Computed values

DFT-r2SCAN gives CaSi on diamond(111) an interfacial energy γ of 3.19 J m-2.
r2SCAN+rVV10 predicts that TaNi3(010) [Pmmn] on As2Se3(010) [P21/c] (remark: this method failed a lab check: work of separation) has a work of separation of 2.51 J m-2.
DFT-r2SCAN predicts that a-Al2O3 with a Ti3Ir metal gate (remark: a learned potential made the glass; this method failed a lab check: effective work function on HfO₂) has a Φm,eff of 3.761 eV.
DFT-r2SCAN gives a film of Au on Ge(111) an interfacial energy γ of 0.50 J m-2.
r2SCAN+rVV10 with HSE06 band edges gives Mo0.25W0.75Se2 on HfSe2 (remark: this method failed a lab check: barrier for holes) a VBO (HfSe2 − Mo0.25W0.75Se2) of -0.484 eV.
r2SCAN with HSE06 band edges gives MgAu on Ge(110) (remark: this method failed its lab check) an n-type SBH of 0.71 eV and a p-type SBH of -0.05 eV.
DFT-HSE06 gives Si(110) [Fd-3m] on a BeTe(110) [F-43m] substrate a VBO (Si − BeTe) of 0.18 eV.
r2SCAN+rVV10 gives F-43m NiMnSb(111) on P-3m1 BaMg2P2(0001) (remark: this method failed a lab check: work of separation) a work of separation of 2.03 J m-2.
HSE06 with spin–orbit coupling gives In0.5625Al0.3125Ga0.125P/In0.8125Ga0.1875P on In0.5625Al0.4375P(001) a CBO (In0.8125Ga0.1875P − In0.5625Al0.3125Ga0.125P) of -0.387 eV, a VBO (In0.5625Al0.3125Ga0.125P − In0.8125Ga0.1875P) of -0.243 eV, a calculated band gap of In0.5625Al0.3125Ga0.125P of 2.187 eV and a calculated band gap of In0.8125Ga0.1875P of 1.557 eV.
r2SCAN+rVV10 with HSE06 band edges predicts that ZnSnAs2(100) [I-42d] on a CuI(100) [F-43m] substrate, lattice match 2 (remark: not checked against measurements) has a VBO (ZnSnAs2 − CuI) of 0.11 eV and a CBO (ZnSnAs2 − CuI) of -1.80 eV.
r2SCAN+rVV10 gives the Mo2N(101) (anti-anatase type)–Ir(001) interface (remark: the interface didn't stay intact; this method failed its lab check) a work of separation of 4.68 J m-2, a work of adhesion (capped at twice the metal surface energy) of 4.68 J m-2 and a wetting angle θ of 72 degrees.
DFT-r2SCAN predicts that a film of Ti3SiC2 on O-terminated diamond(110) has an interfacial energy γ of -6.10 J m-2.
r2SCAN with HSE06 band edges predicts that a-ZrO2 with a largely disordered Ba3Ta metal gate, with 4.5 interfacial O atoms per nm² (remark: a learned potential made the glass; doubtful) has a p-type SBH of 4.429 eV.
r2SCAN+rVV10 predicts that Zr3GeO8(001) [I-42m] on TaN(100) [Fm-3m] (remark: this method missed its lab check) has an out-of-plane static dielectric constant of the film of 15.7.
r2SCAN+rVV10 predicts that K2Se3(100) [Cmc21] on GeAsSe(001) [Pnna] has a work of separation of 0.18 J m-2, a minimum distance across the interface d_min of 2.80 Å and an interfacial dipole energy of 0.03 eV.
HSE06 with r2SCAN's spin-orbit shift predicts that MgAl2Se4 on HgI2 has a calculated band gap of HgI2 of 2.560 eV and a calculated band gap of MgAl2Se4 of 2.101 eV.